DFT results

an isolated pair of neutral Y and Sn atoms (lowest electronic state found) was studied in scalar-relativistic r²SCAN, where its energy of the next electron configuration found above the lowest (0.8 Å apart) equals 0.02 eV, its energy of the next electron configuration found above the lowest (0.9 Å apart) equals 0.06 eV, its energy of the next electron configuration found above the lowest (1 Å apart) equals 0.11 eV, its energy of the next electron configuration found above the lowest (1.1 Å apart) equals 0.29 eV, its energy of the next electron configuration found above the lowest (1.2 Å apart) equals 0.60 eV and its energy of the next electron configuration found above the lowest (1.3 Å apart) equals 0.77 eV.
Bis(2,4-dimethylpentadienyl)ruthenium adsorbed on a full inhibitor layer of acetic acid (bound by AcOH + OH* → C2H3O2* + H2O; 3.4 per nm²) on amorphous SiO2 surface with an OH density of 4.1 nm⁻² (1.45 nm² supercell) was studied in transition-state theory on r²SCAN+rVV10 (remark: not checked against measurements; one patch of a glass that a learned potential made; the slab has a lower form; with estimated vibrations), where its Arrhenius activation energy of molecular desorption (250 °C) equals 0.67 eV, its log10 of the prefactor of molecular desorption in s⁻¹ (250 °C) equals 18.9, its log10 of the rate constant of molecular desorption in s⁻¹ (150 °C) equals 11.0 and its log10 of the rate constant of molecular desorption in s⁻¹ (250 °C) equals 12.5.
Within r²SCAN on r²SCAN+rVV10 geometries, a C atom (bonded to H, 2 C and Zr; C-C 1.42 Å, C-Zr 2.52 Å; one of 4 alike) of gaseous methoxo(methyl)bis(methylcyclopentadienyl)zirconium (Zr(MeCp)2Me(OMe)) (isolated molecular species) is found to have a Bader charge of C (ground state) of -0.06 e, a Bader charge of C (with the core hole, counting its charge) of -1.28 e and a range of the initial-state C 1s shifts over the like atoms (highest less lowest) of 0.23 eV.
Within LDA on r²SCAN+rVV10 geometries, a free-standing (112) slab of tetragonal (P42/nmc) HfO2 with 8 cation layers (Miller indices refer to a 3.6 × 3.6 × 5.2 Å cell, 1 O per 36 Å² cell on each surface replaced by 2 F each) (remark: not checked against measurements; it may have no barrier to the lower form; only metastable) is found to have a surface energy (mean of both faces, relative to the crystal and free HF and H2O at 0 K) of 0.49 J/m², an energy relative to the bulk monoclinic (P21/c) phase and free HF and H2O at 0 K of 254.2 meV per cation, an energy change from the bare film (per O replaced by 2 F, taking up HF and giving off H2O, negative if favorable) of -3.224 eV and a magnitude of the difference between its faces' vacuum levels of 0.02 eV.
The etch step *TiCl + HCl(g) → *TiCl-Cl + H (on 1 O) (HCl splitting its H-Cl bond) on Cl-terminated rutile TiO2(110) with terminal and bridging chlorine coverages of 2.6 and 2.6 nm⁻², respectively (1.15 nm² surface cell) was studied in rev-vdW-DF2//r²SCAN+rVV10 (remark: not checked against measurements; includes the strain of a crowded layer; other bonds change too; sensitive to the slab's thickness; the product isn't quite the equation's), where its reaction energy (from the separated reactants to the product) equals -0.90 eV.
the gas-phase dissociative electron attachment e⁻ + TaEtCl → TaCl⁻ + C2H5 was studied in B2GP-PLYP-D3(BJ)//ωB97X-D3(BJ) (remark: not checked against measurements; a ground state's spin is unsure), where its thermochemical threshold energy at 0 K equals 2.11 eV.
Within r2SCAN, an In atom (neighbours O at 2.02, 2.03, 2.14 and 2.22 Å; nearest metal Zn at 2.97 Å; 2.06 Å from the defect) at an O vacancy (charge +1; the missing O was bonded to 1 In, 1 Ga and 1 Zn; nearest metals Ga at 1.7 Å, Zn at 1.9 Å, In at 2.1 Å, Zn at 3.3 Å and In at 3.4 Å) in amorphous 2:1:2 indium-gallium-zinc oxide (remark: a learned potential made the glass; this form is never the stable one in HSE06) is found to have a net s spin on the atom (in its PAW sphere) of 0.017 electrons, a net p spin on the atom (in its PAW sphere) of 0.023 electrons and a net d spin on the atom (in its PAW sphere) of 0.010 electrons.
Within HSE06, a Si dangling bond (backed by three O) with added F near the interface of SiO2 on Si(001) (model 4) (3.8 Å deep in a-SiO2, measured from interface 1) (remark: one site in one model; shallow levels aren't counted; a lower structure may be missing) is found to have a stable charge across the gap of Si of 0.00 e.
the gas-phase reaction Hf(OEt)4 + HF → HfF(OEt)3 + EtOH was studied in ωB97M(2)//PBE0-D3(BJ) (remark: not checked against measurements), where its reaction enthalpy at 298 K equals -44.2 kJ/mol.
gas-phase negative ion formation via e⁻ + SnH2(OH2) → SnH(OH2) + H⁻ was studied in r²SCAN-D4//ωB97X-D3(BJ) (remark: not checked against measurements), where its thermochemical threshold energy at 0 K equals 2.00 eV.
A Hf atom (bonded to 6 O at 1.92 to 2.23 Å; 5.4 Å into the monoclinic HfO2(010) from the electrode's outer plane) in a stack of TiN(001)/monoclinic HfO2(010)/TiN(001) capacitor was studied in r2SCAN (remark: one small model of the interface; the stack has a lower, rebuilt form), where its Bader charge of Hf (ground state) equals 2.69 e.
Within HSE06, NbIrSi [Pnma] (at the r2SCAN equilibrium geometry, lattice constants ordered b < a < c) is found to have a product ρλ of resistivity and mean free path (constant mean free path, along a) of 56.2 ×10⁻¹⁶ Ω m², a product ρλ of resistivity and mean free path (constant mean free path, along b) of 41.1 ×10⁻¹⁶ Ω m², a product ρλ of resistivity and mean free path (constant mean free path, along c) of 60.3 ×10⁻¹⁶ Ω m² and a product ρλ of resistivity and mean free path (constant mean free path, from the conductivity's mean over directions) of 51.1 ×10⁻¹⁶ Ω m².